Simulation summary

We ran r²SCAN+SOC on the (100) surface of FrGaP (space group Immm) (7.7 Å film) and found that its electron affinity χ is 2.33 eV. We ran r²SCAN+D4 on a free-standing 2D crystal of B$_{2}$S$_{2}$O$_{9}$ (space group C2, #5) (thickness of 2 layers) and found that its ionization energy is 9.95 eV.